At the PET-OMat-S (machine-learned potential) level, a (100)-oriented surface of Y2Pd2Pb [P4/mbm] (7.7 Å film) shows a surface energy γ of 1.0 J/m^2.